Crystal	Symmetry	Method	Work function φ [eV]
(0001) In2 N3 Ti4 surface	P-3m1, #164	r2SCAN meta-GGA	3.90